With MS-PBEl, we obtain for BaSrTiRuO6 in F-43m a density of states N(E) averaged over approximately E_F ± 0.2 eV of 0.220 states/eV per atom, a spin polarization P close to the Fermi level of -99.84 % and a largest atomic spin magnetic moment of 1.387 μB.

With rev-vdW-DF2, we obtain for tetragonal NdOI in P4/nmm a volume per atom of 24.6 Å³/atom.

Calculations on orthorhombic In4GaScN6 in Pmm2 with v2-sregTM yield a hole effective mass m_h* harmonically averaged over directions of 0.252 m0.

With r2SCAN, we obtain for NbCo2 in P63/mmc (+0.8% biaxial strain in the (0001) plane) a density of states N(E) averaged over approximately E_F ± 0.4 eV of 1.288 states/eV per atom, a spin polarization P close to the Fermi level of -12.61 % and a largest atomic spin magnetic moment of 1.611 μB.

Calculations on Cd2SnSiAs4 in Aem2 with vdW-DF3-opt2 (remark: doubtful: it includes the strain energy of another functional's geometry) yield a ΔH_f of -0.09 eV per atom.

With evGW@r2SCAN, we obtain for cubic Cs2PbF6 in Fm-3m a computed electronic band gap of 8.66 eV.

Calculations on monoclinic Li2HfZr3N6 in Cm (at 4 GPa) with PBEsol yield a volume per atom of 11.2 Å³/atom.

Calculations on MoBr4 in C2/m (+1.6% uniaxial strain along [001]) with rVV10 yield a magnetic moment per atom of 0.20 μB per atom.

With HISS, we obtain for orthorhombic Mn3FeCo2Ni6 in Pmm2 (+1% biaxial strain in the (001) plane) a computed electronic band gap of 0.00 eV.

With PBEsol, we obtain for trigonal Ba3Mg2Cu2As4 in P-3m1 a computed smallest direct gap of 0.552 eV.

With TM, we obtain for tetragonal MgInSnPb in P4mm (remark: doubtful) an avg. Fermi velocity v_F of 10.48 10⁵ m/s.

With HSE06+D3(BJ), we obtain for triclinic C8H7BrO2 in P-1 (at 2 GPa) an electron band mass of 5.41 m0.

With LDA, we obtain for tetragonal NpNi2Si2 in I4/mmm a density of states N(E) averaged over approximately E_F ± 0.4 eV of 1.692 states/eV per atom and a largest atomic spin magnetic moment of 3.115 μB.

With M06-SX, we obtain for trigonal BaIrPtO6 in P312 (-0.5% biaxial strain in the (0001) plane) a largest atomic spin magnetic moment of 1.609 μB.

With PET-OMat-S (machine-learned potential), we obtain for tetragonal CrMnNi6 in P4/mmm (remark: without LO-TO splitting) an ω_max(Γ) of 285 1/cm.

Calculations on monoclinic Se2S in C2 with r2SCAN+D3(BJ) yield an a-axis length of 7.338 Å, a cell length b of 4.476 Å, a c lattice constant of 4.806 Å, a crystallographic density D_x of 3.998 g cm⁻³, a mean NN distance of 2.227 Å and a β (conventional cell) of 90.62 deg.

With r2SCAN+rVV10+SOC, we obtain for orthorhombic Fr3RbCu4 in Pmmm (-0.5% biaxial strain in the (001) plane) a volume per atom of 37.0 Å³/atom.

Calculations on Li2CdSiS2Se2 in Cc (+0.75% biaxial strain in the (001) plane) with r2SCAN yield an a-axis length of 11.32 Å, a cell length b of 7.997 Å, a c lattice constant of 7.903 Å, a crystallographic density D_x of 3.494 g cm⁻³, a mean NN distance of 2.300 Å and a shortest center-to-vertex distance in the Li coordination polyhedron of 2.391 Å.

Calculations on orthorhombic Ga2Sn4BiAs in Aem2 (+3.6% biaxial strain in the (001) plane) with HSE06 yield a computed electronic band gap of 0.00 eV.

With PET-MAD-S 1.6 (machine-learned potential), we obtain for cubic Rb2SeCl6 in Fm-3m a ΔH_f of -1.35 eV per atom.

With r2SCAN, we obtain for triclinic Na4Al4As3P in P1 an electron band mass of 0.35 m0.

Calculations on orthorhombic Cs2AuBi in Cmcm with HSE06 yield a computed smallest direct gap of 1.298 eV, a Hill-averaged shear modulus G_H of 4.34 GPa, a VRH Young's modulus of 11.60 GPa, a Poisson's ratio (Voigt–Reuss–Hill average) of 0.336, a longitudinal wave velocity of the polycrystalline aggregate of 1.690 km/s and a speed of sound (shear waves, polycrystal) of 0.840 km/s.

With PBEsol+SOC, we obtain for Mn2Fe3Tl4 in P-3m1 (at 12 GPa) a computed electronic band gap of 0.00 eV.

With LAK, we obtain for rhombohedral LaCr4Se8 in R-3m (spins alternating (10-10) planes) (remark: doubtful: it includes the strain energy of another functional's geometry) a ΔE vs. ferromagnetic start of 62.60 meV per Cr atom.

Calculations on cubic YGe in F-43m with optB88-vdW yield a ΔH_f of 0.00 eV per atom.

With HSE06, we obtain for trigonal Li2HfF6 in P-31m (at 6 GPa) a computed smallest direct gap of 10.13 eV.

With r2SCAN, we obtain for Mg2VO3 in Immm a magnetic moment per atom of 0.00 μB per atom.

Calculations on tetragonal CaRh2Sn7 in I4/mmm with r2SCAN yield a volume per atom of 23.3 Å³/atom.

With PET-OMat-S (machine-learned potential), we obtain for tetragonal VRuCoCd in P4mm a compression modulus of 150 GPa.

With r2SCAN, we obtain for tetragonal BaVCoP2 in I-4m2 (at 6 GPa) a magnetic moment per atom of 0.42 μB per atom.

With r2SCAN, we obtain for rhombohedral BAl6P6Sb in R3m a ΔH_f of -0.45 eV per atom.

With PBEsol, we obtain for NiPt5Zn4 in P4/mmm a compression modulus of 211 GPa.